Crystal  Space group  Case  Method  Formation energy [eV per atom]  experimental value
Sn2PtRuTa2  P-4m2, No. 115  -  DFT-r2SCAN  -0.47  -
Ga2NpSi  Cmcm, No. 63  -  DFT-r2SCAN  -0.43  -
HoNiBi  P4/nmm  no spin  DFT-r2SCAN  -0.60  -
LaRhSi  P4/nmm  -  DFT-r2SCAN  -1.00  -
cesium nitrite  P3121, No. 152  -  DFT-r2SCAN  -0.98  CsNO2 (cubic, Pm-3m): formation enthalpy -369.4 kJ/mol (298 K)
IrBO3  R-3c, No. 167  -  DFT-r2SCAN  -1.60  -
silver sulphide  Cmcm, No. 63  -  r2SCAN+rVV10  -0.11  Ag2S (α): formation enthalpy -31.31 kJ/mol (298 K)
Mo2As3  C2/m, No. 12  -  DFT-r2SCAN  -0.30  -
TiLi2TeO6  Pnn2, No. 34  -  r2SCAN+rVV10  -2.24  -
double perovskite neodymium magnesium titanate  -  -  DFT-r2SCAN  -3.52  -
CsCaPO4  P63  -  DFT-r2SCAN  -2.80  -
SnGeO4  P21/c  -  r2SCAN+rVV10  -1.89  -
Cu2ScGeSi  P4/mmm, No. 123  -  DFT-r2SCAN  -0.47  -
Na2ScO2F  P-3m1  -  DFT-r2SCAN  -3.06  -
NaAlPo2  I4/mcm  -  r2SCAN+rVV10  -0.58  -
AlGa2ScO6  R3, No. 146  -  DFT-r2SCAN  -2.78  -